First-principles data

CuPt-ordered InAs0.5P0.5, O atom occupying an As lattice site, optimal growth conditions for forming the defect by r2SCAN+rVV10 with HSE06 band edges → formation energy with Fermi level at valence band top (charge +1) 1.06 eV, formation energy with Fermi level at valence band top (charge 0) 1.89 eV